PET-MAD-S 1.6 (machine-learned potential) run on Y2Ga2AlAs5 (space group R3m, no. 160) finished: formation energy = -0.68 eV per atom
PBEsol run on LiBiW2O8 (space group I-4) finished: formation energy = -2.03 eV per atom
HSE06 run on CsSnAlF6 (space group P1, no. 1) (remark: doubtful: it includes the strain energy of another functional's geometry) finished: formation energy = -3.08 eV per atom
PBEsol run on Ag2IrNiCu2Al2 (space group P-4m2) finished: formation energy = -0.15 eV per atom